Calculated properties

When Li_C in 3C-silicon carbide (F-43m, No. 216) (+1 charge state with 2 unpaired electrons, Li displaced to an interstitial-like position next to a vacancy) is calculated with PBEsol (remark: from a small supercell, whose images affect the defect strongly), the interatomic distance from Li to each of its 3 nearest C among the neighbours of Li and of its original site is 1.97 Å, the shortest Li–Si distance among the neighbors of Li and of its initial site is 2.22 Å, the d(Li–Si) for the 2nd–3rd closest Si neighboring Li or its starting site is 2.25 Å, the interatomic distance between Li and the 4th through 5th closest of the silicon atoms adjacent to it or to its unrelaxed position is 2.36 Å, the distance r(Li–Si) to the 6th nearest Si (counting atoms neighbouring Li or its site before relaxation) is 2.38 Å and the distance r(Li–Si) to the 7th nearest Si (counting atoms neighbouring Li or its site before relaxation) is 3.44 Å.